Computed values

Compound	Symmetry	Theory	ΔH_f [eV/atom]
Mo2Sb3P2	P1, No. 1	r2SCAN+rVV10	-0.37
Sc2TiO5	Pmmn, No. 59	r2SCAN+rVV10	-3.66